DFT results

PBE+D3(BJ) run on PtSTe (P3m1) finished: electronic DOS in a window of about ±0.4 eV centered on the Fermi energy = 0.271 states/eV per atom
DFT (PBEsol) run on TaNbCN (R3m), neutral C vacancy (V(C)), 28-atom cell finished: avg. 1NN radial relaxation around the defect (+ outward, − inward) = -0.024 angstrom, largest displacement of a host atom = 0.056 angstrom
DFT-LDA run on intermetallic Ag2Ni3Sn2 (010) (Cm), 6.0 Å film (remark: doubtful: it includes the strain energy of another functional's geometry) finished: γ_surf = 1.34 J m-2
r²SCAN+D3(BJ) run on Sn3SiC4 (P-43m), P substituting for Sn, 1 in 12 (remark: doubtful: the moment doesn't fit the electron count, so bands are partly filled on this k-mesh) finished: net spin magnetization integrated over the cell = 0.619 Bohr magnetons, largest on-site spin moment = 0.036 Bohr magnetons
WC run on RuCuAl4 (P4/nmm), (100) surface, 10.3 Å film (remark: doubtful: it includes the strain energy of another functional's geometry) finished: γ_surf = 1.59 J m-2
DFT (PBE) run on Li4SSe (11-20) (R-3m), 8.3 Å film finished: average nearest-neighbor distance ⟨dNN⟩ = 2.443 angstrom, extent of the slab's atomic coordinates along the surface normal = 6.389 angstrom, separation of the closest pair of atoms = 2.381 angstrom
HSE06@PBE run on SnGeS2 (Pmc21) finished: computed band-gap energy = 1.30 eV
PET-OMat-S (machine-learned potential) run on CsRbSn4Cl5Br5 (P1) finished: formation energy from the elements = -1.33 eV atom⁻¹